Computed values

r²SCAN+rVV10 predicts that iodoethane adsorbed on clean Mo(110) surface (1.12 nm² periodic slab model) has a molecular adsorption energy (negative if bound) of -1.56 eV. LAK + Landauer transport predicts that the FCC Rh (111) / C2/m CuAl (010) heterostructure (bottom-to-top order, 11:1 surface-cell match, maximum strain 2.4%, 5° twist between close-packed rows of successive crystals) (remark: the same calculation in r2SCAN missed its lab check on sharp joins of pure metals; an idealized interface; a lower structure may exist) has a specific resistance of 1.19 fΩ m², a mean electron reflection probability (incident from the lower Rh) of 80.0 %, a mean electron reflection probability (incident from the upper CuAl) of 27.7 % and a Landauer conductance per area of 0.4506 ×10¹⁵ S/m². DFT-r2SCAN predicts that interstitial B in monoclinic hafnia (space group P2_1/c) (net magnetization 1 μB (q = 0), 0 μB (q = -1)) (remark: one charge is never the lowest (negative U); such energies were too low in their lab check) has a vertical photoionization energy (electron release from charge -1) of 2.06 eV. PBE0-D3(BJ)//ωB97X-D3(BJ) predicts that the gas-phase ion-pair formation e⁻ + AlCl2(NCO) → AlCl(NCO)⁺ + Cl⁻ + e⁻ (remark: not checked against measurements) has a thermochemical threshold energy at 0 K of 9.18 eV. DFT-HSE06 predicts that substitutional F on the N site in wurtzite gallium(III) nitride (charge +1, spin 1/2, about Cs symmetry, nucleus: N with 4 Ga at 1.94 to 1.95 Å, 1.95 Å from the atom with the most spin, mean of 2 alike) (remark: this charge is never the stable one) has an isotropic ¹⁴N hyperfine coupling a of 23.8 MHz, an axial ¹⁴N hyperfine coupling b (A∥ = a + 2b) of 2.62 MHz, a quadrupole coupling eQVzz/h of ¹⁴N of -0.12 MHz, a field-gradient asymmetry η of 0.61, a net spin on the atom (in its Voronoi cell) of 0.058 electrons and a net s spin on the atom (in its PAW sphere) of 0.008 electrons. DFT-PBEsol predicts that Sn_4/α-cristobalite SiO2(101) with 4.9 single Si–OH groups per nm² (lowest total energy among the structures sampled, no cluster-surface reaction) (remark: the same calculation in r2SCAN+rVV10 missed its lab check; may include a change of the surface itself) has an energy to detach one atom as an isolated adatom of 3.39 eV. harmonic transition-state theory on r²SCAN+rVV10//rev-vdW-DF2 gives the reaction CH3C(C)CH3* + O* → CH3C(C)CH2* + OH* on Ru(0001) (remark: the same calculation in rev-vdW-DF2 missed its lab check on barriers) a log10 of the forward rate constant in s⁻¹ (200 °C, per site at unit coverages) of -1.3, a log10 of the forward rate constant in s⁻¹ (300 °C, per site at unit coverages) of 1.2, a log10 of the forward rate constant in s⁻¹ (400 °C, per site at unit coverages) of 3.0 and a log10 of the backward rate constant in s⁻¹ (300 °C, per site at unit coverages) of 4.5. r²SCAN with a full core hole gives an O atom (neighbours Zn at 1.97 Å (which has 3 O), Zn at 2.00 Å (4 O), Zn at 2.09 Å (4 O), In at 2.10 Å (5 O); 2.43 Å from the defect) at an O vacancy (charge 0; the missing O was bonded to 2 In and 2 Zn; nearest metals Zn at 1.7 Å, In at 2.0 Å, Zn at 2.3 Å, In at 2.5 Å and In at 3.2 Å) in non-crystalline In–Ga–Zn oxide with [In]:[Ga]:[Zn] = 3:1:2 (remark: such values missed their lab check; a learned potential made the glass; it may ionize in a larger cell) a shift of the onset of the O K-edge absorption (relative to the same atom without the defect) of 0.12 eV and a shift of the centroid of the O K-edge absorption (relative to the same atom without the defect) of -0.24 eV.